* Pca21 ZrO2(100) on P-1 Ca2V2O7(101): r2SCAN+rVV10 work of separation per unit area 0.911 J/m², shortest interatomic distance across the interface 2.11 Å, interface dipole (ID) 0.906 eV
* Sr<sub>2</sub>Nb<sub>2</sub>O<sub>7</sub>(010) covered by SrGd<sub>2</sub>O<sub>4</sub>(001): r2SCAN+rVV10 with HSE06 band edges (remark: 4f levels left out) hole barrier from the film into the substrate 1.56 eV, electron barrier from the substrate into the film 2.59 eV